Computed values

WSBr [F4̄3m, #216]
functional: r2SCAN+rVV10
formation energy: -0.71 eV/atom